{"formula": "Ni3Sn-type Mn₃Sn", "xc": "r2SCAN", "average vacancy-set energy [eV]": 0.79}
{"formula": "lithium zinc germanide Li₂ZnGe₃", "sg": "No. 156", "xc": "r2SCAN", "average vacancy-set energy [eV]": 0.31}
{"formula": "Ag-Zn-In compound Ag₈Zn₄In", "sg": "No. 12", "xc": "r2SCAN", "average vacancy-set energy [eV]": 0.45}
{"formula": "CsCl-type ScMg", "xc": "r2SCAN", "average vacancy-set energy [eV]": 1.65}
{"formula": "erbium nickel germanide ErNi₄Ge", "sg": "No. 65", "xc": "r2SCAN", "average vacancy-set energy [eV]": 1.42}
{"formula": "Sc2Ni3Ge5", "sg": "Ibam", "xc": "r2SCAN", "average vacancy-set energy [eV]": 0.32}
{"formula": "Sc3Ni2Si3", "sg": "Cmcm", "xc": "r2SCAN", "average vacancy-set energy [eV]": 2.02}
{"formula": "Fe4Co3", "sg": "R-3m", "xc": "r2SCAN", "average vacancy-set energy [eV]": 1.83}
{"formula": "Nb-Mo compound NbMo₅", "sg": "No. 65", "xc": "r2SCAN", "average vacancy-set energy [eV]": 3.49}
{"formula": "ZrNi2Si3", "sg": "I4/mmm", "xc": "PBEsol", "average vacancy-set energy [eV]": 1.98}
{"formula": "BaIn", "sg": "Cmcm", "xc": "r2SCAN", "average vacancy-set energy [eV]": 0.87}
{"formula": "Zr-Fe-Al compound ZrFeAl", "sg": "No. 63", "xc": "r2SCAN", "average vacancy-set energy [eV]": 2.48}
{"formula": "rhodium aluminum silicide Rh₅Al₂Si", "sg": "No. 55", "xc": "r2SCAN", "average vacancy-set energy [eV]": 1.83}
{"formula": "Fe-Pd compound FePd₅", "sg": "No. 65", "xc": "r2SCAN", "average vacancy-set energy [eV]": 1.19}
{"formula": "AcMgGa2", "sg": "Pnma", "xc": "PBEsol", "average vacancy-set energy [eV]": 1.66}
{"formula": "iron germanide Fe₁₃Ge₂", "sg": "No. 2", "xc": "r2SCAN", "average vacancy-set energy [eV]": 1.34}
{"formula": "manganese iron germanide MnFe₆Ge", "sg": "No. 187", "xc": "r2SCAN", "average vacancy-set energy [eV]": 1.50}
{"formula": "Sr-Pb compound Sr₅Pb₃", "sg": "No. 140", "xc": "r2SCAN", "average vacancy-set energy [eV]": 1.25}
{"formula": "Ta-Co-Al compound TaCo₂Al₅", "sg": "No. 139", "xc": "r2SCAN", "average vacancy-set energy [eV]": 1.44}
{"formula": "YAu", "sg": "Cmcm", "xc": "r2SCAN", "average vacancy-set energy [eV]": 1.68}
{"formula": "YCoNi", "sg": "Imma", "xc": "r2SCAN", "average vacancy-set energy [eV]": 1.18}
{"formula": "ZrPdGa2", "sg": "Cmcm", "xc": "r2SCAN", "average vacancy-set energy [eV]": 1.10}
{"formula": "dicobalt germanide", "sg": "No. 62", "xc": "r2SCAN", "average vacancy-set energy [eV]": 0.52}
{"formula": "lanthanum palladium antimonide LaPd₆Sb₄", "sg": "No. 187", "xc": "r2SCAN", "average vacancy-set energy [eV]": 0.57}
{"formula": "Hf3V2Ge3", "sg": "P63/mcm", "xc": "r2SCAN", "average vacancy-set energy [eV]": 2.28}
{"formula": "tantalum germanide TaGe", "sg": "No. 198", "xc": "LDA", "average vacancy-set energy [eV]": 2.85}
{"formula": "Ca-Mg compound Ca₃Mg", "sg": "No. 123", "xc": "r2SCAN", "average vacancy-set energy [eV]": 1.13}
{"formula": "strontium copper antimonide SrCu₂Sb₂", "sg": "No. 129", "xc": "r2SCAN", "average vacancy-set energy [eV]": 0.44}
{"formula": "hafnium manganese silicide Hf₂MnSi₂", "sg": "No. 12", "xc": "r2SCAN", "average vacancy-set energy [eV]": 1.84}
{"formula": "D019 Fe3Ga", "sg": "P63/mmc", "xc": "r2SCAN", "average vacancy-set energy [eV]": 1.57}
{"formula": "Mg-Ag-In compound MgAg₃In₃", "sg": "No. 148", "xc": "r2SCAN", "average vacancy-set energy [eV]": 0.65}
{"formula": "Nd-Pt-Bi compound Nd₅Pt₂Bi", "sg": "No. 140", "xc": "r2SCAN", "average vacancy-set energy [eV]": 0.94}